DFT results

formula  symmetry  system  theory  result
cubic GaPt7  Fm-3m, No. 225  -  MACE-MPA-0 (machine-learned potential)  v_L (polycrystal) 4.060 km s⁻¹; v_t (polycrystal) 1.776 km s⁻¹; Debye temperature from elastic constants 239.6 K
tetragonal WSi2  I4/mmm  -0.8% biaxial strain in the (001) plane  PBE+SOC  density of states within about 0.2 eV of the Fermi energy 0.093 states/eV per atom
MoSSe  -  sheet  PBE  mean 2D Young's modulus 113.2 N/m
LiScCu2O4  P4/mmm  -  SevenNet-l3i5 (machine-learned potential)  lowest Γ-point phonon frequency excluding acoustic modes (imaginary reported as negative) -76.90 cm-1
Cr3Se4  C2/m  spins ferromagnetic  LDA  cell volume per atom 18.0 Å³/atom
cubic Y4PSe3  Pm-3m, No. 221  -  LDA  cell volume per atom 22.1 Å³/atom
monoclinic ordered Ge0.5Si0.5O2  C2, No. 5  biaxially strained by +3% in the (010) plane  PBE  a-axis length 9.266 angstrom; b-axis length 5.078 angstrom; c-axis length 8.745 angstrom; mass per unit volume 2.659 g/cm^3; mean NN distance 1.685 angstrom; shortest O nearest-neighbour distance 1.624 angstrom
monoclinic InGaAlSb3  Cm, No. 8  -  PBEsol  cell volume per atom 30.7 Å³/atom